reaction Rh(C2H4)2(Cp)* → Rh(C2H4)2* + (Cp)* on Rh(100) by harmonic transition-state theory on r²SCAN+rVV10//rev-vdW-DF2 (remark: the same calculation in rev-vdW-DF2 missed its lab check on barriers; the barrier may be too low, as DFT didn't follow the whole path) => common logarithm of the rate constant of the back reaction in s⁻¹ per site, at 300 °C and unit coverages -1.0, log10 of the probability of reaction per surface impingement from the gas at 300 °C 0.0